{"formula": "Heusler Co2TiSi", "case": "(110) face", "xc": "r2SCAN meta-GGA", "surface energy γ [J m-2]": 2.4}
{"formula": "KAgNiF6", "sg": "F-43m, #216", "case": "(110) face", "xc": "r2SCAN+U", "surface energy γ [J m-2]": 0.7}
{"formula": "NaCaY2Mn2Zr2O12", "sg": "Cc, #9", "case": "(010) face", "xc": "r2SCAN meta-GGA", "surface energy γ [J m-2]": 1.2}
{"formula": "Be5SiB2C", "sg": "I-4m2, #119", "case": "(103) face", "xc": "r2SCAN meta-GGA", "remark": "may be polar", "surface energy γ [J m-2]": 1.4}
{"formula": "Co7Ge3", "sg": "C2/m, #12", "case": "(510) face", "xc": "r2SCAN meta-GGA", "surface energy γ [J m-2]": 1.4}
{"formula": "Ge", "sg": "P2_1, #4", "case": "(011) face", "observed": "Ge (Fd-3m): surface energy 1.06 J/m² ({111} implied)", "xc": "r2SCAN meta-GGA", "surface energy γ [J m-2]": 0.9}
{"formula": "Fe5PdSb4", "sg": "Cm, #8", "case": "(10-1) face", "xc": "r2SCAN meta-GGA", "surface energy γ [J m-2]": 0.4}
{"formula": "MnThN3", "sg": "Pm-3m, #221", "case": "(211) face", "xc": "GGA-PBEsol", "surface energy γ [J m-2]": 0.7}